First-principles data

Within r2SCAN meta-GGA, He bound to the Zr vacancy in cubic zirconium nitride (ZrN) in Fm-3m, No. 225 (remark: not checked against measurements) is found to have a log10 of the vacancies per host atom needed to trap half of the He (100 °C) of -45.9, a log10 of the vacancies per host atom needed to trap half of the He (400 °C) of -25.7 and a log10 of the vacancies per host atom needed to trap half of the He (800 °C) of -16.3.

Within r²SCAN+rVV10 on rescaled r²SCAN geometries, He bound to the Al vacancy in tetragonal niobium trialuminide (NbAl3) in I4/mmm, No. 139 (energetically most favorable Al site) (remark: not checked against measurements) is found to have a log10 of the vacancies per host atom needed to trap half of the He (100 °C) of -33.8, a log10 of the vacancies per host atom needed to trap half of the He (400 °C) of -19.2 and a log10 of the vacancies per host atom needed to trap half of the He (800 °C) of -12.4.

He bound to the Si vacancy in hexagonal vanadium disilicide (VSi2) in P6222, No. 180 was studied in PBEsol on rescaled r²SCAN geometries (remark: not checked against measurements), where its log10 of the vacancies per host atom needed to trap half of the He (100 °C) equals -41.8, its log10 of the vacancies per host atom needed to trap half of the He (400 °C) equals -23.3 and its log10 of the vacancies per host atom needed to trap half of the He (800 °C) equals -14.6.

Within r2SCAN meta-GGA, He bound to the Al vacancy in cubic rhodium aluminide (RhAl) in Pm-3m, No. 221 (remark: not checked against measurements) is found to have a log10 of the vacancies per host atom needed to trap half of the He (100 °C) of -51.7, a log10 of the vacancies per host atom needed to trap half of the He (400 °C) of -28.3 and a log10 of the vacancies per host atom needed to trap half of the He (800 °C) of -17.5.